{"compound": "CdZnTe2", "space_group": "R3m", "system": "neutral Cd-on-Te antisite (next to 3 Cd and 1 Zn), under -3% of biaxial strain in the (0001) plane ({111} on the underlying cubic axes), 28-atom cell, from the pure elements", "method": "GGA-PBEsol", "defect formation energy [eV]": 2.0}
{"compound": "CaY2Zn2", "system": "thin film exposing the (100) face, thickness ≈ 12 Å, indices referred to the ordered cell, Sc substituted for the outermost Y", "method": "GGA-PBEsol", "E_vac − EF [eV]": 3.4}
{"compound": "Co6CuAg", "space_group": "Pmm2", "method": "HSE", "remark": "doubtful: the cell isn't fully relaxed", "mean atomic volume [Å^3/atom]": 13}
{"compound": "SnZnSe2", "space_group": "Pmmn", "method": "r²SCAN", "length of lattice vector a [Å]": 4.206, "lattice constant b [Å]": 4.207, "lattice constant c [Å]": 12.32}
{"compound": "Cd2SnO4", "space_group": "Pbam", "system": "Se substituting for O (5-fold site), 1 in 16", "method": "r²SCAN", "ΔE_sub [eV]": 3.2}
{"compound": "W2S3Te", "system": "Bi_W center (next to 5 S and 1 Te) in a sheet, 1 out of 12", "method": "DFT-LDA", "remark": "doubtful", "total magnetic moment per cell [Bohr magnetons]": 0.380, "highest spin moment of any atom [Bohr magnetons]": 0.068}
{"compound": "AgGaTe2(11-20) slab", "space_group": "R3m", "system": "t_film = 4.4 Å", "method": "rMS-RPBEl", "EA [eV]": 3.5}
{"compound": "MnCo2Al4", "space_group": "R-3m", "system": "Fe_Mn center, 1 out of 6", "method": "r²SCAN", "ΔE_sub [eV]": 0.6}
{"compound": "CuSbTe", "space_group": "P213", "system": "Br substituting for Te, 1 in 8", "method": "PET-OMAD-S (machine-learned potential)", "ΔE_sub [eV]": -0.1}
{"compound": "Bi2Sb2Ga2Te9", "space_group": "C2/m", "system": "two-dimensional structure, 2 monolayers", "method": "r²SCAN+SOC", "EA [eV]": 4.7}
{"compound": "ZrI2Cl", "space_group": "Ama2", "method": "MS-PBEl", "density of states N(E) averaged over approximately EF ± 0.4 eV [states/eV per atom]": 0.454}
{"compound": "Sn4SbAs2", "space_group": "I-42m", "system": "In substituting for Sb, 1 in 5", "method": "r²SCAN", "density of states N(E) averaged over approximately EF ± 0.4 eV [states/eV per atom]": 0.287}
{"compound": "BaOsCoO6(11-20) slab", "space_group": "P312", "system": "t_film = 10.2 Å", "method": "GGA-PBEsol", "surface energy γ [J/m2]": 0.8}
{"compound": "Zr3S4Te2", "space_group": "P3m1", "system": "neutral v_S center (site 2 of 4), 36-site supercell", "method": "rev-vdW-DF2", "density of states N(E) averaged over approximately EF ± 0.4 eV [states/eV per atom]": 0.363}
{"compound": "Nb3Co", "space_group": "Pm-3n", "system": "neutral Co-on-Nb antisite, 32-atom cell", "method": "HSEsol", "density of states N(E) averaged over approximately EF ± 0.4 eV [states/eV per atom]": 0.610}
{"compound": "Si5Ge3Sn2", "space_group": "Cm", "system": "neutral v_Si center (site 1 of 5), 30 atoms per supercell, pure elements as reference", "method": "SCAN", "remark": "doubtful: it includes the strain energy of another functional's geometry", "defect formation energy [eV]": 2.6}
{"compound": "BaZnIn", "space_group": "C2/m", "method": "r²SCAN+SOC", "density of states N(E) averaged over approximately EF ± 0.4 eV [states/eV per atom]": 0.649}
{"compound": "BeTlCl3", "space_group": "C2/m", "method": "r²SCAN+rVV10", "directionally averaged hole effective mass (harmonic mean) [m_e]": 1.551}
{"compound": "ZrAuCu3Ni", "space_group": "R3m", "method": "SevenNet-0 (machine-learned potential)", "mean atomic volume [Å^3/atom]": 14}
{"compound": "HfNiGe(010) slab", "space_group": "Pnma", "system": "t_film = 9.6 Å", "method": "DFT-LDA", "E_vac − EF [eV]": 4.6}
{"compound": "IrB2(100) slab", "space_group": "Pmmn", "system": "t_film = 7.8 Å", "method": "r²SCAN", "E_vac − EF [eV]": 5.2}
{"compound": "AgNO3", "space_group": "R-3c", "system": "Cu_Ag center, 1 out of 6", "method": "r²SCAN+D4", "remark": "doubtful: it includes the strain energy of another functional's geometry", "ΔE_sub [eV]": 0.1}
{"compound": "In3Au6Bi2Sb", "space_group": "Cm", "method": "SevenNet-l3i5 (machine-learned potential)", "Voigt–Reuss–Hill shear modulus [GPa]": 8.94, "Hill-averaged Young's modulus [GPa]": 25.67, "highest phonon frequency at q = 0 for the cell used in the calculation [cm^-1]": 132.4, "energy relative to the composition-weighted average of InAu2Sb and InAu2Bi in their R3m forms [meV per atom]": -0.494, "isotropic Poisson ratio (VRH)": 0.436, "polycrystalline longitudinal sound velocity [km/s]": 2.607}
{"compound": "Au7AgIn2Sn2", "space_group": "C2/m", "system": "Bi substituting for Sn, 1 in 4", "method": "GGA-PBEsol", "remark": "doubtful", "ΔE_sub [eV]": 0.3}
{"compound": "CoNiInSb(100) slab", "space_group": "P21", "system": "t_film = 4.9 Å", "method": "PBEsol+DMFT", "theoretical band gap [eV]": 0.0}
{"compound": "VW4Ge2Si8", "space_group": "Fmm2", "system": "neutral vanadium-on-Ge antisite defect, 45-site supercell", "method": "r²SCAN+SOC", "density of states N(E) averaged over approximately EF ± 0.4 eV [states/eV per atom]": 0.228}
{"compound": "KCuH2", "space_group": "C2/m", "method": "B3PW91", "theoretical largest gap near EF [eV]": 2.704, "theoretical HOMO-LUMO energy gap ΔEHL [eV]": 2.704}
{"compound": "monoclinic wolframite-type CuWO4(001) slab", "system": "t_film = 5.0 Å", "method": "r²SCAN", "remark": "not the ground state", "EA [eV]": 6.5}
{"compound": "In4GaAlAs6", "space_group": "Pm", "system": "neutral H_i center, 24 atoms per supercell, pure elements as reference", "method": "GGA-PBEsol", "defect formation energy [eV]": 1.2}
{"compound": "FeCoNi4(110) slab", "space_group": "Pmm2", "system": "t_film = 6.0 Å", "method": "HISS", "density of states N(E) averaged over approximately EF ± 0.2 eV [states/eV per atom]": 0.274, "highest spin moment of any atom [Bohr magnetons]": 3.403}
{"compound": "Zn2Sn2As3Sb", "space_group": "P1", "method": "HSE", "theoretical band gap [eV]": 0.5}
{"compound": "FeCo3", "space_group": "R-3m", "method": "PBEsol+SOC", "density of states N(E) averaged over approximately EF ± 0.2 eV [states/eV per atom]": 1.112, "highest spin moment of any atom [Bohr magnetons]": 2.240, "maximum on-site orbital magnetic moment (absolute value) [Bohr magnetons]": 0.072}